First-principles data

vdW-DF-cx run on AlCu₂Ca, (11-20)-cut slab, around 10 angstroms thick, outermost aluminum swapped out for gallium finished: DOS near E_F (about ±0.2 eV) = 0.553 states/eV per atom
DFT-HSE06 run on VTi₃Hf₂N₆ (No. 6), neutral Hf on the Ti site (site 2 of 3), 24-atom supercell, referenced to the pure elements (remark: doubtful: it includes the strain energy of another functional's geometry) finished: ΔE_f = -0.02 eV
DFT-PBEsol run on Ta₃B₄ (No. 71), Mo substituting for Ta (12-fold site), 1/15 substitution finished: ΔE_sub = 1.22 eV
GAM run on Hf3Ni4Ge2Si2 (Immm) finished: ΔH_f = -0.86 eV per atom
DFT-r2SCAN run on Ta₂Ti₂C₃ (No. 2) finished: DOS near E_F (about ±0.4 eV) = 0.328 states/eV per atom
optB88-vdW run on mitrofanovite Pt₃Te₄, vanadium substituting for Pt (next to 3 Pt and 3 Te), 1/12 substitution finished: DOS near E_F (about ±0.4 eV) = 0.373 states/eV per atom
DFT-r2SCAN run on TaTiN (No. 156), C substituting for N, 1/9 substitution finished: DOS near E_F (about ±0.4 eV) = 0.281 states/eV per atom
DFT-PBEsol run on TiTa4Mn5 (P4/mmm) finished: bulk modulus K = 244 GPa
r²SCAN+D3(BJ) run on ZrNb3V8 (P3m1) finished: DOS near E_F (about ±0.4 eV) = 1.135 states/eV per atom
DFT-PBEsol run on ordered Mg₀.₂Zn₀.₈Zr (No. 123), (1 0 1) face, 13.0 Å thick film finished: DOS near E_F (about ±0.2 eV) = 0.833 states/eV per atom
DFT (LDA) run on ordered GaAs₀.₆Sb₀.₄ (No. 119), neutral Ga on the As site (site 1 of 2), 30-atom supercell, referenced to the pure elements finished: ΔE_f = 1.65 eV
DFT-r2SCAN run on 6H-FeBaO₃ (No. 194), Si substituting for O (site 1 of 2), 1/18 substitution finished: DOS near E_F (about ±0.4 eV) = 0.266 states/eV per atom, spin polarization near the Fermi level = -9.18 %, net spin magnetization integrated over the cell = 25.78 μB, maximum local spin moment = 3.818 μB
r²SCAN+rVV10 run on high-pressure clinoenstatite (MgSiO₃), Fe substituting for Si, with 8.33% iron (remark: doubtful: the cell isn't fully relaxed) finished: net spin magnetization integrated over the cell = 4 μB, maximum local spin moment = 3.039 μB
DFT-HSE06 run on IrMnCl₆ (No. 5) finished: maximum local spin moment = 4.089 μB
r²SCAN+SOC run on V₃B₂ (No. 127), Pb substituting for vanadium (6-fold site), 1/18 substitution finished: DOS near E_F (about ±0.4 eV) = 0.403 states/eV per atom
TM run on rutile VO₂ (No. 136), Si substituting for O, with 6.25% silicon (remark: doubtful: the cell's symmetry or starting geometry may have kept it from a lower structure) finished: DOS near E_F (about ±0.4 eV) = 0.470 states/eV per atom, spin polarization near the Fermi level = 53.39 %, net spin magnetization integrated over the cell = 7.054 μB, maximum local spin moment = 1.389 μB